RPBE//r2SCAN+rVV10 run on F adsorbed on clean NiAl(110), coverage 4.3 nm⁻², reaction HF(g) → F(surface) + 1/2 H2(g), 0.92 nm² supercell (remark: r2SCAN+rVV10 missed its lab check; a rebuilt layer, which a real surface needn't reach) finished: mean reaction energy (from zero up to this coverage) = -0.90 eV
r2SCAN+rVV10 run on initially bare Al(111), after adsorbing 14.5 H per nm², reaction H(g) → H(surface), 0.83 nm² cell (remark: this method missed its lab check; a rebuilt layer, which a real surface needn't reach) finished: mean reaction energy (from zero up to this coverage) = -2.26 eV